First-principles data

According to HSE06 ΔSCF on r2SCAN geometries, an O atom (neighbours Ga at 1.87 Å (which has 4 O), Ga at 1.94 Å (5 O), Zn at 1.99 Å (6 O), Ga at 2.17 Å (4 O); 2.43 Å from the defect) at interstitial H (charge -1; as H on metal; nearest metals Ga at 1.6 Å, Ga at 2.2 Å, In at 2.2 Å, Ga at 2.8 Å and Zn at 3.0 Å) in amorphous InGaZnO4 (cooled at 270 K/ps) (remark: not checked against measurements; a learned potential made the glass; usually not the lowest form at this charge; without the cell's charged background, about 0.2 eV higher per unit of positive charge) has a core-level O 1s binding-energy shift (relative to its element's mean in the defect-free film) of 0.16 eV.